Calculated properties

| formula | case | theory | intrinsic atomic orbital charge on Ru [e] | mean intrinsic atomic orbital charge per glycinate ligand [e] | intrinsic atomic orbital charge on the water ligand [e] | intrinsic atomic orbital charge on the hydroxide ligand [e] | intrinsic atomic orbital charge on the most positive H [e] | spin population on Ru |
|---|---|---|---|---|---|---|---|---|
| water-solvated [Ru(C$_{2}$H$_{4}$NO$_{2}$)$_{2}$(OH)(H$_{2}$O)] complex | octahedral, doublet, ligand bound by 2 amine N and 2 carboxyl O; ligand, in any protonation state: glycinate | ωB97M-V/SMD//B3LYP-D4 with no outer waters | 1.24 | -0.44 | 0.19 | -0.55 | 0.443 | 0.88 |